Calculated properties

orthorhombic LuBrF2 [Cmcm, #63] | HSE06+D3 | formation enthalpy: -3.40 eV/atom